Calculated properties

CCSD(T)//ωB97X-D3(BJ) gives the gas-phase dissociative ionization e⁻ + SiF2BrI → SiF2Br + I⁺ + 2 e⁻ (remark: not checked against measurements) a thermodynamic energy threshold E_thr at 0 K of 13.48 eV. HSE06 ΔSCF on r2SCAN geometries gives an In atom (neighbours O at 2.05, 2.09, 2.10 and 2.16 Å; nearest metal Ga at 3.17 Å; 2.1 Å from the defect) at an O vacancy (charge +2; the missing O was bonded to 2 In, 1 Ga and 1 Zn; nearest metals In at 2.1 Å, Ga at 2.2 Å, Zn at 2.5 Å, Zn at 3.6 Å and In at 3.6 Å) in amorphous In-Ga-Zn oxide (In:Ga:Zn = 1:3:2) (remark: not checked against measurements; a learned potential made the glass; without the cell's charged background, about 0.2 eV higher per unit of positive charge) a ΔBE(In 3d) relative to the In mean in the defect-free film of 0.36 eV. r2SCAN+rVV10 gives W_4 supported on α-cristobalite SiO2(101) with Si-CH3 groups at a coverage of 4.9 nm⁻² (lowest form found, unreacted with the surface) (remark: this method missed its lab check; rests on an intact structure that is metastable against reacting with the surface) an energy per atom to break the cluster up completely into isolated adatoms on the surface of 3.33 eV and an energy required to detach a single atom from the cluster onto the bare surface as an isolated adatom of 5.14 eV. r2SCAN+rVV10 gives the reaction Si-O + H2O → Si-OH + H-O of one molecule with one Si-O bond in amorphous MgSiO3 (at one 1.61 Å bond picked as typical, with the attacked Si bonded to 4 O, and the leaving O to 1 Si and 3 Mg at angles of 82°, 99° and 113° to the bond) (remark: a learned potential made the glass; other bonds change too; the attacked bond doesn't fully break) a zero-point energy correction to the transition-state energy relative to the free gas and the empty glass of 0.03 eV and a zero-point vibrational energy correction to the reaction energy (isolated molecule and bare glass as reactants) of 0.13 eV. ωB97M-V/C-PCM//B3LYP-D4 gives the Si–Si oxidation reaction between the HO2⁻ anion and the Si(SiH3)(OH)2–SiH3 molecular cluster model of silicon in water (3 further explicit waters, etchant at 1 mol/L, multistep oxidation) (remark: this method missed its lab check; the change with temperature is unreliable) a log10 of the per-bond transition state theory rate in s⁻¹ at 80 °C in 1 M etchant of 8.3. r2SCAN-D4//ωB97X-D3(BJ) gives dissociative electron ionisation of an isolated HN3 molecule giving neutral N2H, N⁺ and 2 outgoing electrons (parent molecule: hydrazoic acid) a thermodynamic energy threshold E_thr at 0 K of 19.33 eV. rev-vdW-DF2 with spin-orbit coupling predicts that the polar Ab Bc configuration of parallel bilayer BN (sites lettered from the bottom, anions in capitals, doped by two symmetric gates, carriers at 300 K, atoms held fixed) (remark: not checked against measurements; rough if the carriers fill a light pocket) has a Fermi level measured upward from the valence band edge for a 2D hole concentration of 3×10¹³ cm⁻² of 2 meV, a Fermi level measured upward from the valence band edge for a 2D hole concentration of 1×10¹³ cm⁻² of 28 meV and a Fermi level measured upward from the valence band edge for a 2D hole concentration of 0.3×10¹³ cm⁻² of 56 meV. HSE06 on r2SCAN geometries predicts that a Ga atom (with a share of the trapped electrons; neighbours O at 1.85 and 1.92 Å; H at 1.63 Å; nearest metal Ga at 2.48 Å; 1.35 Å from the defect) at an O vacancy holding one H (charge -1; as H on metal; the missing O was bonded to 3 Ga; nearest metals Ga at 1.3 Å, Ga at 2.0 Å, Ga at 2.4 Å, Ga at 3.0 Å and Ga at 3.5 Å) in amorphous Ga-Zn mixed oxide with a molar Ga-to-Zn ratio of 5:1 (remark: such values missed their lab check; a learned potential made the glass; metals trap two of the electrons, and in HSE06 such forms are almost never as stable as charge +1; the sign means little, as η is near 1) has a NQCC C_Q for Ga-71 of 17.3 MHz and an electric field gradient asymmetry parameter of 0.91. scalar-relativistic MP2 predicts that an isolated pair of neutral Rb and Au atoms (lowest electronic state found, classical scattering by the repulsive part of the potential, by centre-of-mass energy) (remark: not checked against measurements) has a MTCS at 100 eV of 5.16 Å², a MTCS at 300 eV of 3.36 Å², a MTCS at 1000 eV of 1.94 Å² and a MTCS at 3000 eV of 1.06 Å². ωB97M-V//ωB97X-D3(BJ) predicts that the gas-phase dissociation AlCl(OMe)⁻ → Al(OMe) + Cl⁻ (remark: not checked against measurements) has a ΔE of dissociation at 0 K of 1.28 eV. DFT (r2SCAN) predicts that an O atom (bonded to 3 Ga; to 1 In and 2 Ga without the defect; 2.85 Å from the defect) at interstitial H (charge -1; as a hydroxyl; nearest metals Zn at 2.3 Å, Ga at 2.4 Å, Zn at 2.9 Å, In at 2.9 Å and Ga at 3.0 Å) in a-InGaZnO (In:Ga:Zn = 1:2:1) (remark: such values missed their lab check; a learned potential made the glass; metals trap two of the electrons, and in HSE06 such forms are almost never as stable as charge +1; includes a lasting rearrangement of the glass) has a ¹⁷O NMR quadrupolar coupling parameter C_Q of 5.46 MHz and an electric field gradient asymmetry parameter of 0.30. r2SCAN+rVV10//rev-vdW-DF2 gives the reaction RhH(PF3)4(g) → 1/3 Rh2P(s) + 1/3 Rh(s) + 11/3 PF3(g) + HF(g) (remark: this method missed its lab check, putting depositions too far uphill) a reaction energy from total electronic energies of 2.37 eV, a reaction Gibbs energy at 200 °C with all gaseous species at partial pressures of 1 bar of -0.49 eV, a reaction Gibbs energy at 300 °C with all gaseous species at partial pressures of 1 bar of -1.04 eV and a reaction Gibbs energy at 400 °C with all gaseous species at partial pressures of 1 bar of -1.58 eV. PBE0-D3(BJ)//ωB97X-D3(BJ) predicts that the gas-phase dissociative ionization e⁻ + AlCl2(OtBu) → AlCl2 + OtBu⁺ (rearranged) + 2 e⁻ (remark: not checked against measurements) has a thermodynamic energy threshold E_thr at 0 K of 10.58 eV. ωB97M-V//ωB97X-D3(BJ) predicts that the gas-phase dissociation YH(vinyl)2⁺ (rearranged) → Y(vinyl)2 + H⁺ (remark: not checked against measurements) has a ΔE of dissociation at 0 K of 11.08 eV. DD-PBE0 predicts that interstitial oxygen in amorphous indium zinc oxide (In:Zn = 5:1) (at a site where it rests at charge 0 as a peroxide ion, with O bonded to In at 2.24 Å, In at 2.26 Å, In at 2.48 Å, and O bonded to Zn at 1.99 Å, In at 2.16 Å, In at 2.47 Å, Fermi level at the conduction band minimum, against ½O2) (remark: a learned potential made the glass; not checked against measurements, and a related check on crystals missed; one site in one model) has an E^f (q = 0) of 0.65 eV and an E^f (q = -2) of -1.02 eV. HSE06 (partly with r2SCAN force constants) + T-matrix and Boltzmann transport predicts that Cd on C's site in 3C-SiC (F-43m) (charge +1, 3 unpaired electrons, no free-carrier scattering) (remark: the same calculation in r2SCAN missed its lab check on dopants that give free carriers; the defect's scattering is probably a little low; leaves out scattering by the defect's spin or reorientation; may not be converged in the phonon mesh; from a small supercell, whose images affect the defect strongly) has a threshold defect concentration (10% decrease in lattice thermal conductivity κ_lat, 300 K) of 3.4e+18 cm⁻³ and a threshold defect concentration (50% decrease in lattice thermal conductivity κ_lat, 300 K) of 4.4e+19 cm⁻³. ωB97M-V//r2SCAN+rVV10 gives the reaction Al* + 3 F* + CH3OH(g) → Al vacancy + AlF2(OCH3)(g) + HF(g) at a top Al atom (originally bonded to 4 F and 2 O) on amorphous AlOF (in a rebuilt form of the surface, 1.39 nm² cell) (remark: r2SCAN+rVV10 missed its lab check on which materials etch; one site of one small amorphous model) an overall reaction energy per removed atom of 5.86 eV. PBEsol ΔSCF on r2SCAN+rVV10 geometries predicts that a surface Al atom (bonded to 6 Ni and 4 Al, and to I of the adsorbate; 0.1 Å above the adsorbate-free surface's top heavy atom; one of 2 alike) beside intact adsorbed TiI4 on pristine NiAl (110) facet (coverage 1.08 per nm²) (remark: its lab check passed, but had no case like this; its calibration, in a metal, may not carry over; at best metastable, as a reacted form is lower) has an Al 2p3/2 BE (vs. EF, one-point calibration to experiment) of 72.75 eV. r2SCAN-D4//ωB97X-D3(BJ) predicts that gaseous PtCl(CO) (name: carbonylchloroplatinum) (remark: not checked against measurements) has a vertical ionization potential of 10.18 eV, an adiabatic ionisation energy of 9.81 eV, a vertical electron affinity of 3.47 eV, an adiabatic electron affinity (AEA) of 3.69 eV and a vertical detachment energy (VDE) of the anion of 3.78 eV. HSE06 on r2SCAN+rVV10 geometries gives anatase TiO2 with 2 B for Ti and 1 O vacancy in 8 formula units (lowest arrangement found, stress-free, space group P1) (remark: not checked against measurements; the anatase cell is probably only metastable) a calculated energy band gap of 3.72 eV. transition-state theory on optB88-vdW//r2SCAN+rVV10 gives the reaction Hf(NEtMe)4 → C12H31HfN4* + H* (by C-H scission; Hf(NEtMe)4 = tetrakis(ethylmethylamido)hafnium) at a full inhibitor layer of ethanol (bound by EtOH → C2H5O* + ½ H2; 4.7 per nm²) on bare Cu(111) (1.48 nm² cell, gas at 10 Pa) (remark: not checked against measurements; an unconfirmed saddle; the inhibitors move aside, over an unknown barrier; with estimated vibrations) a log10 of the surface reaction rate constant relative to the adsorbed state, k in s⁻¹, T = 250 °C of -3.4. transition-state theory on r2SCAN+rVV10 predicts that the reaction AlMe2(OiPr) → AlMe(OiPr)* + Me* (AlMe2(OiPr) = isopropoxodimethylaluminium) at a full inhibitor layer of aniline (bound by aniline → C6H6N* + ½ H2; 1.9 per nm²) on clean (0001) surface of ruthenium (1.57 nm² cell, gas at 10 Pa) (remark: not checked against measurements; the product can fall back, so it assumes a further step that takes 1 s; with estimated vibrations) has a log10 of the net turnover frequency in s⁻¹ at 150 °C, neglecting competing reactions of -5.3, a log10 of the net turnover frequency in s⁻¹ at 250 °C, neglecting competing reactions of -4.3 and a log10 of the net turnover frequency in s⁻¹ at 350 °C, neglecting competing reactions of -3.6. r2SCAN with HSE06 band edges gives Cl on O's site in cubic SrTiO3 (Pm-3m) (in the growth that favours it most, with chemical potentials relative to the elements of -3.13 eV for Cl and -4.68 eV for O) (remark: not converged with the cell's size; not checked against measurements) an E_f(q = +1, EF = E_VBM) of -0.99 eV and a formation energy (EF = Eg/2) of 0.68 eV. r2SCAN+rVV10 predicts that the band of the Ge-Si stretch of Si bonded to three Cl and Ge (mixed with the skeletal bend at Si bonded to three Cl and Ge; symmetric Si-Cl stretch of Cl bonded to Si; one mode per cell) at the reacting site after the step SiCl2(g) + Cl* → SiCl3* (at a surface Ge atom next to Si) on Cl-covered Si(001)-2×1 (2.4 nm² cell) (remark: not checked against measurements; this method's intensities are noisy on Si and Ge, and weak ones by twofold or more; the product may have lower forms) has an absolute IR intensity A per cell (E-field perpendicular to the surface) of 0.5 km/mol. ωB97M-V/SMD//B3LYP-D4 gives Si–N bond cleavage in the silicon oxynitride cluster model Si(OSiH3)(NH2)2-NHSiH3 by OH⁻ in aqueous solution (3 further explicit waters, etchant at 1 mol/L, associative path) (remark: this method missed its lab check; in ωB97M-V/SMD it lies below a neighboring minimum, so is no barrier from that side) a free energy of the third transition state (Si-N bond breaking) with respect to the isolated reactants at 25 °C of 46.2 kJ mol⁻¹. r2SCAN-D4/SMD//B3LYP-D4 with no outer waters gives the aqueous-phase displacement of H2O from the [Co(H2O)6]²⁺ ion by F⁻ to form [CoF(H2O)5]⁺ (remark: the same calculation in ωB97M-V/SMD missed its lab check; the method's mean absolute error on like measurements is 8.8 log units) a log10 of the association constant at 25 °C of 14.8. DFT (PBEsol) predicts that a cluster of 4 In atoms on the bare GaN(10-10) surface (unreacted with the surface) (remark: the same calculation in r2SCAN+rVV10 missed its lab check) has an energy of the heaped or upright form less the flat-lying form of 1.03 eV. optB88-vdW//rev-vdW-DF2 predicts that orthorhombic NiSi (Pnma, #62) has an enthalpy of formation at 298 K (harmonic approximation) of -0.421 eV atom⁻¹. ωB97M-V/SMD//B3LYP-D4 with 12 explicit outer waters gives [Cr(C3H4N2)(H2O)5]3+ = [Cr(C3H4N2)(OH)(H2O)4]2+ + H+ (aqueous) (ligand, in any protonation state: pyrazole) (remark: this method missed its lab check; the method's mean absolute error on like measurements is 1.6 log units) a negative base-10 logarithm of the acid dissociation constant at 25 °C of 2.4 and a standard Gibbs free energy of reaction at 25 °C of 13.9 kJ mol⁻¹. optB88-vdW//rev-vdW-DF2 gives CHCH(CH)O* + O* → CHCH(C)O* + OH* on Ir(211) (remark: the same calculation in rev-vdW-DF2 missed its lab check) an Ea relative to separately adsorbed reactants of 1.74 eV. ωB97X-D3(BJ) gives the transition state for the gas-phase silylation reaction RhCl(CO)2 + Si2Cl6 → Rh(SiCl3)(CO)2 + SiCl4 (singlet path, step 1 of 2) a r(Si–Cl) for the bond made in the reaction of 3.35 Å and a Mayer bond order for the silicon–chlorine bond established in the course of the reaction of 0.00. r2SCAN+rVV10 predicts that a rearranged form of bare monoclinic HfO2(001), after adsorbing 2.8 HCl per nm² (1.05 nm² cell) (remark: from a provisional projection) has a mean ICOHP in the starting surface of the oxygen–hafnium back bonds that remain intact, surface O subsequently bonded to 1 added H of -6.96 eV and a mean ICOHP of the intact O–Hf back bonds after modification, for surface O bonded to 1 added H of -4.58 eV.